First-principles data

| Crystal | Case | Functional | Remark | Result |
|---|---|---|---|---|
| fluorinated monoclinic HfO2(001), with 7.6 bridging F per nm² | surface Hf atom (bonded to 4 O and 2 F, and to Cl of the adsorbate; 0.9 Å below the adsorbate-free surface's top heavy atom) beside reacted SiMe3Cl (split into C3H9Si (on O) and Cl (on Hf)), coverage 0.95 per nm² | r²SCAN on r²SCAN+rVV10 geometries | one of several forms of this termination; the surface is metastable, as it has a lower form; other products may be lower | ground-state q$_{Bader}$(Hf) 2.67 e; Bader charge on core-ionised Hf, counting the hole's positive charge 2.79 e |
| α-cristobalite SiO2(101) with 4.9 single silanols per nm² | Hf atom (in C11H13Hf; bonded to 11 C, and to O of the surface) of the adsorbed product of the step O-H* + HfCp2Me2 → O-Hf(C5H5)2Me* + CH4, coverage 0.61 per nm² | r²SCAN on r²SCAN+rVV10 geometries | the product may have lower forms | ground-state q$_{Bader}$(Hf) 2.23 e; Bader charge on core-ionised Hf, counting the hole's positive charge 2.14 e; adsorbate Bader electron gain in the core-hole state (overstates charge transfer) 0.18 |